Crystal  Space group  Method  Remark  Result
Mo2CoPt8  C2/m  r²SCAN  -  electric field gradient V$_{zz}$ at Mo 1.12 ×10²¹ V/m²; magnitude of C$_{Q}$(Mo) 0.598 MHz; max. NQR freq. (Mo) 0.176 MHz
SrHg$_{2}$In$_{2}$  I4/mmm  r²SCAN  -  magnitude of C$_{Q}$(Hg) 87.7 MHz; max. NQR freq. (Hg) 43.9 MHz
Y$_{6}$BiO$_{12}$  R$\bar{3}$  r²SCAN  -  total magnetic moment per atom 0.00 μB per atom
Ba$_{6}$RhAgAu  P$\bar{3}$1c  r²SCAN  -  electric field gradient V$_{zz}$ at Au -2.80 ×10²¹ V/m²; EFG asymmetry parameter η at the Au site 0.00; magnitude of C$_{Q}$(Au) 37.0 MHz; max. NQR freq. (Au) 18.5 MHz
Ca$_{3}$IrAl$_{3}$Ge$_{2}$  P$\bar{6}$2m  r²SCAN  -  magnitude of C$_{Q}$(Ir) 304 MHz; max. NQR freq. (Ir) 152 MHz
BaAg$_{2}$O$_{4}$  I4$_{1}$/a  r²SCAN + spin-orbit coupling  The undoped crystal's own electrons and holes change the coefficient by 10 μV/K or more up to 10¹⁹ per cm³ at 900 K, and the second set's often at heavier doping and lower temperature too. Those values hang on the gap, and on giving electrons and holes the same relaxation time. r2SCAN usually makes a gap too narrow. HSE06 gives these bands a gap of 2.45 eV; The holes are so heavy that they may hop rather than move in bands, which the calculation assumes  intrinsic Seebeck coefficient at 600 K with DOS scattering -176 uV/K
LaCo2AsN  Cmcm  r²SCAN  -  energy difference E$_{non}$-AM − E$_{AM}$ between the most stable non-altermagnetic and altermagnetic orders 10 meV per magnetic atom
P63/mmc InGaO3(0001) on Fdd2 Sr3P4(100)  -  r²SCAN+rVV10  -  work of interfacial separation 1.45 J m-2; interfacial dipole energy 2.43 eV